Computed values

Compound	Case	Method	Remark	Energy of the 0/-1 transition level relative to the valence-band edge of Al0.25Ga0.75N [eV]
•N≡Ga2Al dangling bond with an added F, near the interface of Si3N4 on polar-face Al0.25Ga0.75N	1.1 Å into the Al0.25Ga0.75N from interface 2, the N face, (000-1), of Al0.25Ga0.75N against Si3N4	r2SCAN meta-GGA	one site in one model; a lower structure may be missing; the passivant doesn't stay bonded at the defect; the defect moves or rebonds away from this site; a nearby site is lower; a lower state of another sort isn't counted; its depth differs with its charge; the same calculation in HSE06 missed its lab check	0.38